Calculated properties

| formula | symmetry | case | theory | result |
|---|---|---|---|---|
| Al7 P8 Sc1 | P3m1 | - | r2SCAN+rVV10 | magnetic moment per atom 0.00 μB per atom |
| Th3Ni3Sb4 | I-43d | (110) surface, no spin | DFT-r2SCAN | E_surf 1.37 J/m^2 |
| Al1 Ba1 N1 O4 Y2 | I4/mcm | - | PBE0 | average volume per atom 13.6 Å3/atom |
| O6 S1 W1 | P21/c | - | HSE06+D3 | theoretical direct gap Eg^dir 3.25 eV; theoretical energy gap including spin-orbit interaction 3.19 eV; ρ 5.17 g cm⁻³; E_hull (compound itself excluded from the hull) 26 meV atom⁻¹ |